{"formula": "bare Cu(111)", "case": "RuO4 adsorbed on a full inhibitor layer of butanoic acid (bound by nPrCOOH → C4H7O2* + ½ H2; 6.1 per nm²), less one molecule per cell,, 1.48 nm² cell, gas at 10 Pa", "xc": "transition-state theory on optB88-vdW//r²SCAN+rVV10", "remark": "not checked against measurements; it binds more strongly between the inhibitors; the adsorbed precursor is ionized, so this holds only at about one per cell; with estimated vibrations", "log10 of the equilibrium fractional coverage of the molecular (non-dissociated) precursor state at 250 °C, ignoring its reactions": -4.0}
{"formula": "RuAl", "sg": "Pm-3m", "case": "Fe on Ru's site", "xc": "optB86b-vdW on r²SCAN geometries", "remark": "not checked against measurements", "solution energy of Fe relative to bulk Fe and bulk Ru [eV]": 0.58}
{"formula": "a-InGaZnO4 (low density, 5.53 g/cc)", "case": "Ga atom (bonded to 4 O; 2.79 Å from the defect) at an O vacancy holding one H (charge -1; as H on metal; the missing O was bonded to 1 In, 1 Ga and 1 Zn; nearest metals Ga at 1.8 Å, Zn at 1.9 Å, In at 2.6 Å, Ga at 2.8 Å and Ga at 3.4 Å)", "xc": "DFT (r2SCAN)", "remark": "not checked against measurements; a learned potential made the glass; metals trap two of the electrons, and in HSE06 such forms are almost never as stable as charge +1; without the cell's charged background, about 0.2 eV higher per unit of positive charge; with the core hole its sign may differ", "initial-state chemical shift of the Ga 1s binding energy from its mean in the defect-free film [eV]": 0.36, "initial-state ΔBE(Ga 1s) vs. the same atom without the defect [eV]": -0.11}
{"formula": "Ru(0001) (clean surface)", "case": "reaction Ru(tmm)(CO)3 → C7H5O3Ru* + H* (by C-H scission; Ru(tmm)(CO)3 = tricarbonyl(trimethylenemethane)ruthenium) at a full inhibitor layer of pentanenitrile (bound by BuCN → C5H8N* + ½ H2; 2.5 per nm²), A = 1.57 nm², P = 10 Pa", "xc": "transition-state theory on r²SCAN+rVV10", "remark": "not checked against measurements; assumes that the H is carried off; with estimated vibrations", "log10 of the net turnover frequency in s⁻¹ at 150 °C, neglecting competing reactions": -4.8, "log10 of the net turnover frequency in s⁻¹ at 250 °C, neglecting competing reactions": -4.1, "log10 of the net turnover frequency in s⁻¹ at 350 °C, neglecting competing reactions": -3.6}